We ran PBEsol+D3 on triclinic H3S2 [P1] (P = 1.5 GPa) (remark: without LO-TO splitting) and found that its highest zone-center phonon frequency is 2497 cm⁻¹.
We ran PBEsol on tetragonal Ag2Lu2O5Se2Sr3 [I4/mmm] (remark: doubtful) and found that its mean electronic relative permittivity is 6.011 and its long-wavelength refractive index (mean over directions) is 2.452.